First-principles data

According to hybrid DFT (HSE06), a neutral Sn vacancy in Mg4Ag3Sn (space group R-3m) (32-atom cell, from the pure elements) (remark: doubtful: it includes the strain energy of another functional's geometry) has a formation energy of 0.50 eV.

According to DFT (r2SCAN), a (11-20) film of Mg3Pd (about 12 Å thick) has a computed band gap of 0.00 eV.

At the PET-OMat-S (machine-learned potential) level, TiCoGe (space group No. 186) shows a formation energy of -0.57 eV/atom.

According to BEEF-vdW, the (010) face of TiPtSi₂ (space group No. 31) (t_film = 11.1 Å) has a density of states within about 0.2 eV of the Fermi level of 0.755 states/eV per atom.

At the r2SCAN+SOC level, a sheet of Pt4S3Se3Te2 (space group Cm) (2 layers) (remark: doubtful) shows a work function of 5.30 eV.

At the MACE-MPA-0 (machine-learned potential) level, Y substituting for Sc (site 1 of 3) in Sc₃MnS₆ (space group No. 146) (1/9 substitution) shows a substitution energy of -0.32 eV.

According to SevenNet-l3i5 (machine-learned potential), Cs₆TeSO₈F₂ (space group No. 216) has an elastic Debye temperature of 176.4 K.

According to hybrid DFT (HSE06), Cu substituting for Zn (site 2 of 3) in Zn₂SiO₄-V (space group No. 74) (1/8 substitution) has a lattice constant a of 5.789 Å, a lattice constant b of 11.53 Å, a lattice constant c of 8.300 Å, a mean distance from the doped site to its 6 nearest neighbours of 2.100 Å and a change in volume per atom of -0.421 %.

According to WC, the (100) face of Au₃AgIn₅ (space group No. 119) (t_film = 9.2 Å) has a computed band gap of 0.00 eV.

At the optB88-vdW level, the (010) face of Mn (space group No. 63) (t_film = 13.7 Å) shows a density of states within about 0.2 eV of the Fermi level of 1.393 states/eV per atom.

At the hybrid DFT (HSE06) level, S substituting for F (next to 1 Bi and 1 Zn) in ZnBi2F8 (space group C2/m) (1 in 32) shows a computed widest gap near the Fermi level of 2.598 eV, a computed gap between filled and empty levels of 2.598 eV, a net spin moment of the cell of 1 μB and a largest spin moment on one atom of 0.665 μB.

At the r2SCAN+rVV10+SOC level, Ti substituting for Ta in TaNb₂AlB₈ (space group No. 191) (1/4 substitution) shows a density of states within about 0.4 eV of the Fermi level of 0.238 states/eV per atom.